Simulation summary

amorphous ZrO2 film on amorphous Al2O3, O vacancy (charge -2; 4.2 Å into the amorphous ZrO2 from the interface; nearest its centre are Zr at 2.0 Å, Zr at 2.1 Å and O at 2.2 Å) in a stack
functional: PBEsol on HSE06 geometries
remark: atoms' shifts narrowly missed their lab check; one small model of the interface
initial-state Zr 3d binding-energy shift caused by the defect (one atom 2.9 Å from the defect's centre): -0.44 eV
initial-state O 1s binding-energy shift caused by the defect (one atom 3.0 Å from the defect's centre): -0.20 eV
initial-state O 1s binding-energy shift caused by the defect (one atom 3.1 Å from the defect's centre): -0.06 eV
initial-state O 1s binding-energy shift caused by the defect (one atom 3.2 Å from the defect's centre, the 3rd highest in value of 3 sorts there): -0.26 eV
initial-state O 1s binding-energy shift caused by the defect (one atom 3.2 Å from the defect's centre, the 2nd highest in value of 3 sorts there): -0.18 eV
initial-state O 1s binding-energy shift caused by the defect (one atom 3.2 Å from the defect's centre, the highest in value of 3 sorts there): -0.06 eV

orthorhombic Hf0.5Zr0.5O2 sandwiched between two TiN(111) electrodes, F on O's site (1.1 Å outside the electrode's outer plane that the polarization points towards; nearest its centre are F at 0.0 Å, Zr at 2.2 Å and Ti at 2.2 Å) in a stack
functional: PBEsol on r2SCAN geometries
remark: atoms' shifts narrowly missed their lab check; one small model of the interface; includes a wider rearrangement of the stack; atoms move off their sites; the stack's own moments are left out
initial-state Zr 3d binding-energy shift caused by the defect (one atom 2.2 Å from the defect's centre): 0.19 eV
initial-state Ti 2p binding-energy shift caused by the defect (one atom 2.2 Å from the defect's centre, the 3rd highest in value of 3 sorts there): -0.42 eV
initial-state Ti 2p binding-energy shift caused by the defect (one atom 2.2 Å from the defect's centre, the 2nd highest in value of 3 sorts there): -0.19 eV
initial-state Ti 2p binding-energy shift caused by the defect (one atom 2.2 Å from the defect's centre, the highest in value of 3 sorts there): -0.08 eV
initial-state O 1s binding-energy shift caused by the defect (one atom 2.6 Å from the defect's centre): -0.01 eV
initial-state O 1s binding-energy shift caused by the defect (one atom 2.7 Å from the defect's centre): 0.01 eV